Computed values

According to rev-vdW-DF2 with HSE06 band edges, Pt(In) in wurtzite indium nitride (space group No. 186) (with the pure elements as reservoirs) (remark: an unsure finite-size correction; a lower state may be missing; not checked against measurements) has a formation energy (E_F = E_g/2) of 2.72 eV and a stable charge state q at midgap E_F of 3 e.
According to r2SCAN with HSE06 band edges, Ta(i) in zinc-blende ZnS (space group No. 216) (with the pure elements as reservoirs) (remark: a lower state may be missing; not checked against measurements) has a formation energy (E_F = E_g/2) of 4.18 eV and a stable charge state q at midgap E_F of 2 e.
At the HSE06 level, Se(As) in In3AlAs4 (space group No. 215) (an ordered alloy, with the pure elements as reservoirs) (remark: not checked against measurements) shows a formation energy (E_F = E_g/2) of -0.72 eV, a stable charge state q at midgap E_F of 1 e and a defect formation energy ΔH_D,q (q = +1, E_F = E_V) of -1.24 eV.
According to rev-vdW-DF2 with HSE06 band edges, Zn(i) in zircon-type ZrSiO4 (with the pure elements as reservoirs) (remark: a lower state may be missing; not checked against measurements) has a formation energy (E_F = E_g/2) of 2.55 eV and a stable charge state q at midgap E_F of 2 e.